Crystal	Symmetry	Method	Volume [Å^3/atom]
InBiO2	P6_3/mmc, hexagonal	HSE06 hybrid DFT	16.6
HgPbSe2	P-4m2, tetragonal	PET-OMat-S (machine-learned potential)	35.7